Q: What does DFT-HSE06 give for a carbon dopant on an oxygen site complexed with a hafnium dopant on a zirconium site in m-zirconia (charge +3, spin 1/2, on the O site with 3 Zr at a mean 2.09 Å, about C1 symmetry, nucleus: Zr with 6 O at 2.06 to 2.21 Å and 1 C at 2.33 Å, 2.33 Å from the atom with the most spin) (remark: the isotropic part is numerically unsure by about 3 MHz; the isotropic part lacks core polarization)?
A: The smallest-magnitude principal value of the ⁹¹Zr hyperfine tensor is 5.30 MHz, the zirconium-91 principal hyperfine coupling (intermediate in magnitude) is 14.4 MHz and the ⁹¹Zr principal hyperfine coupling constant of largest magnitude is -26.1 MHz.

Task: estimate the DFT-HSE06 result for a zirconium dopant on an aluminum site complexed with interstitial hydrogen in aluminum nitride (AlN) (charge -1, spin 1/2, about Cs symmetry, nucleus: Zr with 1 H at 1.85 Å and 5 N at 2.09 to 2.81 Å, part of the defect and with the most spin) (remark: hardly checked against measurements for such a metal; much of the isotropic part may be the PAW potential's error; the isotropic part is numerically unsure by about 3 MHz; the orbital term is left out, and may be large; the isotropic part lacks core polarization).
Answer: smallest-magnitude principal value of the ⁹¹Zr hyperfine tensor 39.7 MHz, zirconium-91 principal hyperfine coupling (intermediate in magnitude) 72.3 MHz and ⁹¹Zr principal hyperfine coupling constant of largest magnitude 93.9 MHz

Task: estimate the DFT-HSE06 result for an aluminum dopant on a silicon site complexed with a phosphorus dopant on a silicon site in zirconium silicate (ZrSiO4) [I41/amd, tetragonal] (charge +1, spin 1/2, about Cs symmetry, nucleus: Zr with 8 O at 2.12 to 2.34 Å, 2.34 Å from the atom with the most spin) (remark: the isotropic part is numerically unsure by about 3 MHz; the isotropic part lacks core polarization).
Answer: smallest-magnitude principal value of the ⁹¹Zr hyperfine tensor 6.92 MHz, zirconium-91 principal hyperfine coupling (intermediate in magnitude) 7.21 MHz and ⁹¹Zr principal hyperfine coupling constant of largest magnitude 8.15 MHz

Q: What does DFT-HSE06 give for an aluminum dopant on a hafnium site complexed with an aluminum dopant on a hafnium site in ordered Hf0.5Zr0.5O2 [Pc, monoclinic] (polar orthorhombic phase, Hf and Zr in alternate (001) planes, charge -1, spin 1/2, about C1 symmetry, nucleus: Zr with 7 O at 2.03 to 2.33 Å, 2.22 Å from the atom with the most spin) (remark: this charge is never the stable one; the isotropic part is numerically unsure by about 3 MHz; the isotropic part lacks core polarization)?
A: The smallest-magnitude principal value of the ⁹¹Zr hyperfine tensor is 4.74 MHz, the zirconium-91 principal hyperfine coupling (intermediate in magnitude) is 6.15 MHz and the ⁹¹Zr principal hyperfine coupling constant of largest magnitude is 6.65 MHz.